cubic ZrV$_3$ (space group Fm$\bar{3}$m) / hybrid DFT (HSE06) / calculated bandgap 0.0 eV
monoclinic RbFeSe$_2$ (space group C2/c), ε$_{biax}$ = -0.8% in the (010) plane / HSE12s / calculated bandgap 2.4 eV